Simulation summary

A $\mathrm{Cd_{Al}}$ center in Al$_{2}$C in No. 164 (1 in every 18 substituted) was studied in r2SCAN meta-GGA, where its substitutional energy equals 2.2 eV.